DFT results

Q: What does HISS give for rhombohedral MgHg₃ZnTe₅ (R3m, #160)?
A: The mean atomic volume is 33.2 Å3/atom.

Task: estimate the DFT (PBEsol) result for VZn3 (Pm-3m).
Answer: dimensionless electron–phonon coupling λel-ph 0.133 and electron mean free path at room temperature 13.48 nm